Crystal & Space group & System & Method & Net magnetic moment [μB/atom] \\
\hline
Ni1 Pt2 & I4$_{1}$/amd & - & MS-B86bl & 0.49 \\
Li1 O6 Si2 Ti1(110) & C2/c & slab thickness = 12.6 Å & DFT-HSE06 & 0.10 \\
Co1 Fe1 Pt1 & I4mm & - & PBEsol+SOC & 1.55 \\
Cu1 Ni2(010) & C2/c & slab thickness = 8.6 Å & DFT-r2SCAN & 0.46 \\